Compound  Case  Method  Remark  Initial-state Mo 3d binding-energy shift from the perfect crystal (mean over 3 atoms 1.8 Å from the defect's centre) [eV]  Initial-state S 2p binding-energy shift from the perfect crystal (mean over 12 atoms 3.5 Å from the defect's centre) [eV]
2H-MoS2  C_S-C_S complex, 2H polytype, experimental lattice constants, charge state 0  r²SCAN  such values missed their lab check, which had only other elements  -0.40  -0.16